Simulation summary

tungsten molybdenum vanadium selenide WMo2VSe8 (space group Pmm2), neutral H interstitial (H_i), simulation box of 24 atoms | r²SCAN+rVV10 | DOS within ~0.4 eV of E_F 0.231 states/eV per atom
Hf3RhCoCuAl3 (space group P-6), neutral Hf vacancy, 27-atom cell | r²SCAN | DOS within ~0.4 eV of E_F 0.500 states/eV per atom
yttrium nickel gold boride YNi3AuB (space group P-31m), Se at the B position (SeB), 1 of 6 replaced | SCAN+rVV10 | DOS within ~0.4 eV of E_F 0.475 states/eV per atom
Ag2Ga2Te3Se (space group Fmm2) | r²SCAN | DOS within ~0.4 eV of E_F 0.095 states/eV per atom | energy of mixing ΔE_mix (reference states: AgGaTe2 and AgGaSe2, both in space group P-4m2) 9.095 meV per atom
Ti2PdIn intermetallic (space group P4/mmm), Co at the Pd position (CoPd), 1 of 8 replaced | r²SCAN+rVV10 (remark: doubtful: the cell isn't fully relaxed) | DOS within ~0.4 eV of E_F 0.777 states/eV per atom | spin polarization near E_F 16.41 % | net spin magnetisation per cell 16.17 Bohr magnetons | largest atomic spin magnetic moment 1.562 Bohr magnetons
FeIr4 intermetallic (space group C2/m), Zn at the Fe position (ZnFe), 1 of 6 replaced | optPBE-vdW | DOS within ~0.4 eV of E_F 0.958 states/eV per atom | spin polarization near E_F 0.64 % | net spin magnetisation per cell 2.773 Bohr magnetons | largest atomic spin magnetic moment 2.524 Bohr magnetons
SrPd2Au4 intermetallic (space group I4/mmm), neutral Sr vacancy defect (VSr), simulation box of 28 atoms | r²SCAN | DOS within ~0.4 eV of E_F 0.416 states/eV per atom
Nb2VW intermetallic (space group P4/mmm) | AM05 (remark: not the ground state; doubtful) | DOS within ~0.4 eV of E_F 1.239 states/eV per atom
SrPdSn3 intermetallic (space group I4mm), neutral antisite Sn on the Pd sublattice (SnPd), simulation box of 25 atoms | GGA-PBEsol | DOS within ~0.4 eV of E_F 0.356 states/eV per atom
Ta5Nb3Co (space group Imm2) | GGA-PBEsol | DOS within ~0.4 eV of E_F 0.975 states/eV per atom | energy of mixing ΔE_mix (reference states: Ta8Co and Nb8Co, both in space group I4/mmm) 2.896 meV per atom
PdCoO2 delafossite, Rh at the Pd position (RhPd), x_Rh = 25% | N12 | DOS within ~0.4 eV of E_F 0.432 states/eV per atom
alpha-tantalum hemicarbide, Ga at the Ta position (GaTa), x_Ga = 16.7% | HSE | DOS within ~0.4 eV of E_F 0.300 states/eV per atom
silver cobalt manganese selenide AgCo4MnSe8 (space group F-43m) | r²SCAN | DOS within ~0.4 eV of E_F 0.313 states/eV per atom | spin polarization near E_F 35.32 % | largest atomic spin magnetic moment 4.068 Bohr magnetons
Zr2Ti3NbN6 (space group P3m1), Hf substituting for Zr (site 1 of 2), 1 in 8 | LDA | DOS within ~0.4 eV of E_F 0.398 states/eV per atom
Ti3Nb2Ru6Al intermetallic (space group Pmm2), neutral Ti vacancy defect (VTi) (next to 1 Al, 1 Nb, 8 Ru and 4 Ti), simulation box of 24 atoms | GGA-PBEsol (remark: doubtful: the average over energy may be far from the value at the Fermi level itself, and can even change the other way) | DOS within ~0.4 eV of E_F 0.383 states/eV per atom
hafnium copper arsenide Hf2CuAs4 (space group P-4m2), Zn at the Cu position (ZnCu), 1 of 4 replaced | r²SCAN | DOS within ~0.4 eV of E_F 0.200 states/eV per atom
silver copper tin antimonide Ag11CuSn3Sb (space group Pmm2) | rev-vdW-DF2 | DOS within ~0.4 eV of E_F 0.268 states/eV per atom
UNi4Zn intermetallic (space group F-43m), Al at the Ni position (AlNi), 1 of 16 replaced | GGA-PBEsol | DOS within ~0.4 eV of E_F 1.453 states/eV per atom
TiNiP (space group Pnma), Co substituting for Ni, 1 in 8 | HSE | DOS within ~0.4 eV of E_F 0.414 states/eV per atom
Ru2CuZn9 intermetallic (space group P4/mmm) | v2-sregTM | DOS within ~0.4 eV of E_F 0.409 states/eV per atom
C40 tantalum disilicide, Na at the Si position (NaSi), x_Na = 16.7% | rSCAN | DOS within ~0.4 eV of E_F 0.433 states/eV per atom
Y3GeC (space group Pm-3m) | HSE | DOS within ~0.4 eV of E_F 0.369 states/eV per atom
yttrium platinum germanide YPt2Ge2 (space group P4/nmm), neutral C interstitial (C_i), simulation box of 30 atoms | HSE | DOS within ~0.4 eV of E_F 0.342 states/eV per atom
Zn2In3 intermetallic (space group P63/mmc), Hg at the In position (HgIn) (10-fold site), 1 of 18 replaced | mBEEF | DOS within ~0.4 eV of E_F 0.356 states/eV per atom
Ti2Mo6CN3 (space group C2), neutral antisite Mo on the Ti sublattice (MoTi), simulation box of 36 atoms | r²SCAN+D3(BJ)-ATM | DOS within ~0.4 eV of E_F 0.438 states/eV per atom
BaCuSn intermetallic (space group P-6m2) | r²SCAN | DOS within ~0.4 eV of E_F 0.684 states/eV per atom
lanthanum zinc hafnium arsenide LaZnHfAs3 (space group P21/m), neutral interstitial Zn (Zn_i), simulation box of 24 atoms | HSE12s | DOS within ~0.4 eV of E_F 0.187 states/eV per atom
niobium molybdenum nitride NbMoN2 (space group P-6m2) | v2-sregTM | DOS within ~0.4 eV of E_F 0.446 states/eV per atom
sodium ruthenium bismuth oxide NaRuBi2O6 (space group R3), neutral antisite Ru on the Bi sublattice (RuBi) (site 1 of 2), simulation box of 30 atoms | GGA-PBEsol | DOS within ~0.4 eV of E_F 0.534 states/eV per atom
molybdenum monoboride (space group C2/c), Zr at the Mo position (ZrMo), 1 of 14 replaced | r²SCAN | DOS within ~0.4 eV of E_F 0.403 states/eV per atom
palladium telluride Pd5Te (space group Cmmm), neutral Te vacancy defect (VTe), simulation box of 36 atoms | r²SCAN | DOS within ~0.4 eV of E_F 0.876 states/eV per atom
Ba8Pt2Pd3 intermetallic (space group C2/m), neutral Pd vacancy defect (VPd) (site 1 of 2), simulation box of 26 atoms | HSE | DOS within ~0.4 eV of E_F 0.488 states/eV per atom